Computed values

At the r2SCAN+rVV10 level, VNi3P3 [C2/c] shows a density of 6.33 g/cm³, an energy above competing phases of 61 meV/atom, a cohesive energy of 4.92 eV/atom and a states at Fermi level of 0.41 per eV per atom.